Simulation summary

Pd(BF₄)F (No. 85) | r2SCAN shifted to the HSE06 gap | onset of direct absorption at 1 per μm: 3.36 eV | calculated onset above band gap: 0.01 eV | onset of direct absorption at 10 per μm: 4.10 eV | direct absorption at 589 nm: 0.00 per μm | efficiency of an ideal solar cell 0.5 μm thick by direct absorption: 1.3 %
Y5Ir2In (I4/mcm) | r2SCAN | net magnetic moment: 0.06 μB per atom
Na₂FeReO₆ (No. 148) | r2SCAN+U | nearest neighbours (Re–O): 1.87 Å | nearest neighbours (Fe–O): 2.00 Å | nearest neighbours (Na–O): 2.35 Å
CuAuTeSe₃ (No. 11) | r2SCAN | elastic constant (C46): 5.8 GPa